Simulation summary

Formula	Symmetry	Case	Theory	Remark	Result
gas-phase ion-pair formation e⁻ + SnCl2(OMe) → SnCl(OMe)⁺ + Cl⁻ + e⁻	-	-	ωB97M-V//ωB97X-D3(BJ)	not checked against measurements	minimum energy thermochemically required for the reaction at 0 K 7.50 eV
Ru(0001) (clean surface)	-	N atom (bonded to 2 N, and to Ru of the surface) of intact adsorbed benzotriazole, coverage 0.99 per nm²	r2SCAN ΔSCF on r2SCAN+rVV10 geometries	not checked against measurements	core-level N 1s binding-energy shift (relative to N bonded to 2 N in gaseous benzotriazole, after adding the adsorbate-free surface's work function) -1.90 eV; initial-state part of the N 1s shift (relative to N bonded to 2 N in gaseous benzotriazole, after adding the adsorbate-free surface's work function) 1.32 eV; final-state (screening) part of the N 1s shift (relative to N bonded to 2 N in gaseous benzotriazole, after adding the adsorbate-free surface's work function) -3.22 eV
initially bare amorphous InGaZnO4, after adsorbing 7.7 HF per nm²	-	1.16 nm² cell	r2SCAN+rVV10	a rebuilt layer, which a real surface needn't reach; one patch of a glass that a learned potential made	Bader charge state (average net charge) of newly added H attached to 1 O 0.62 e; average H-O distance for added H with 1 bonded O neighbors 0.977 Å
diamond cubic Si	Fd-3m	W migration by the interstitial mechanism, path: the lowest for long-range travel, charge 0	HSE06 hybrid DFT	a change of spin could lower the barrier; the same calculation in r2SCAN missed its lab check	lowest eigenvalue of the saddle-point elastic dipole tensor relative to the orientation-averaged ground state (positive for lattice expansion) 5.7 eV; ΔP2 (ΔP1 ≤ ΔP2 ≤ ΔP3), principal values of the saddle-point elastic dipole minus the orientation-averaged ground-state dipole, positive = expansive 10.6 eV; maximum eigenvalue of the elastic dipole difference P_saddle − ⟨Pgs⟩, with ⟨ ⟩ the average over orientations (positive = expansive) 13.2 eV
reaction Cu(hfac)2* → Cu(hfac)* + hfac* on Al-terminated θ-CuAl2(001) precovered with 15.9 Al per nm²	-	1.83 nm² cell, hfac: hexafluoroacetylacetonate	RPBE//rev-vdW-DF2	it binds differently on the clean surface	transition-state energy relative to that on the clean surface, both referenced to the gas phase 0.73 eV
polar orthorhombic Hf0.5Zr0.5O2 with Si substituting for 6.25% of the cations	-	(001) film at -2% biaxial strain, one quasi-random Hf15Zr15Si2O64 cell, uniform polarization reversal with oxygen crossing the cation planes, through Pbcm	DFT (PBEsol)	the same calculation in r2SCAN+rVV10 missed its lab check; real films switch at far lower fields	homogeneous-switching coercive field from the path's steepest slope, forward 18.0 MV/cm; intrinsic coercive field from max. dE/dP along the path, backward switching 17.5 MV/cm
initially bare (10-10) surface of AlN after replacing 4.3 N per nm² with 3 Cl each	-	0.93 nm² cell	r2SCAN+rVV10	a rebuilt layer, which a real surface needn't reach	pre-modification mean Bader charge of surface Al that becomes bonded to 1 added Cl 2.48 e; mean QTAIM (Bader) atomic charge of surface Al in the modified surface, 1 added Cl attached 2.49 e; mean Al–N back-bond length before modification, for back bonds that stay intact, surface Al bonded to 1 of the added Cl 1.868 Å; dbb(Al–N), mean over intact back bonds, after modification, surface Al bonded to 1 added Cl 1.862 Å
C2H2 on Si-terminated CoSi2(111)	-	-	optB88-vdW//rev-vdW-DF2	the same calculation in rev-vdW-DF2 missed its lab check on binding energies	harmonic ΔG_ads at 200 °C, 10 Pa -1.08 eV; harmonic ΔG_ads at 300 °C, 10 Pa -0.82 eV; harmonic ΔG_ads at 400 °C, 10 Pa -0.56 eV
Y2Mo3Si4	P21/c	r2SCAN structure, axes c < a < b	r2SCAN + spin-orbit coupling + Boltzmann transport with a constant mean free path	the same calculation in r2SCAN missed its lab check	directional mean of the ordinary Hall coefficient for ωcτ ≪ 1 at 295 K (RH < 0 for electrons) -14.8 ×10⁻¹⁰ m³/C
tetragonal hafnia	-	Sn substitutional on Hf (SnHf)	r2SCAN with HSE06 band edges	-	no-phonon line energy for hole trapping by the defect in charge state -2 3.85 eV; Franck-Condon shift dFC for capture of a hole by a center of charge -2 1.21 eV; average vibrational quantum for hole capture by a center of charge -2 51 meV; lower limit on the Huang–Rhys factor for hole capture by a center of charge -2 23.9; classical activation barrier to radiationless hole capture at a centre of charge -2 1.44 eV; free-to-bound emission linewidth at 300 K (hole capture in charge state -2) 0.67 eV
α-cristobalite SiO2(101) with 4.9 single silanols per nm²	-	reaction O-H* + HfCl4 → O-HfCl3* + HCl, 1.63 nm² cell, gas at 10 Pa	transition-state theory on optB88-vdW//r2SCAN+rVV10	r2SCAN+rVV10 missed its lab check on sticking probabilities; a higher saddle may lie on the way	activation energy for reaction out of the adsorbed state from the Arrhenius equation at 250 °C 0.23 eV; log10 k_fwd (k_fwd in s⁻¹, adsorbed reactant) at 250 °C 10.7; log10 kr (reverse reaction, kr in s⁻¹) at 250 °C 11.9; log10 of the reaction probability at 250 °C 0.0
(01-12) surface of α-AlF3 at its hexacoordinate site	-	ligand transfer F* + SiCl3(CH3) → Cl* + SiFCl2(CH3), which hands Cl to a top Al atom (originally bonded to 6 F), 1.92 nm² cell	ωB97M-V//r2SCAN+rVV10	r2SCAN+rVV10 missed its lab check on barriers; a higher saddle may lie on the way; the barrier may be largely the molecule's release from another site; the saddle may be that of another motion	activation energy Ea, referenced to the adsorbed state 0.63 eV; energy of the TS referenced to the separated reactants -0.21 eV; barrier for the reverse step, starting from the adsorbed products 1.26 eV; overall barrier including desorption (largest rise from any state to a later one) 1.28 eV